crystal & experiment & theory & bulk modulus B$_{0}$ [GPa] \\
\hline
moissanite-6H (SiC) & bulk modulus 222 GPa (6H, ceramic, representative of fully dense polycrystal) & DFT (PBEsol) & 222 \\